Q: What does r²SCAN give for Ru substituting for Al at the Σ3 (111)[1-10] symmetric tilt grain boundary in NiAl with the CsCl structure (most compressed Al substitutional site, solute coverage 1/0.57 nm⁻²) (remark: not checked against measurements)?
A: The E_seg relative to a substitutional site in bulk NiAl (negative if bound) is 0.00 eV.